Computed values

At the r2SCAN+rVV10 level, a surface Hf atom (bonded to 6 O, and to O of the adsorbate; 1.8 Å below the adsorbate-free surface's top heavy atom) beside the adsorbed product of the step O-H* + O-Hf(OMe)3* → (O)2Hf(OMe)2* + MeOH (earlier: Hf(OMe)4 monomer binds at O-H and loses OMe as MeOH) on hydroxylated monoclinic HfO2 (-111) facet with 2.3 terminal OH and 2.3 μ-OH groups per nm² (adsorbate coverage of 0.76 per nm²) (remark: the product may have lower forms) shows a Hf-O bond length (min) of 2.07 angstrom, a largest bond length d(Hf–O) of 2.35 angstrom and a distance from surface Hf to the bonded O atom of the adsorbate of 2.17 angstrom.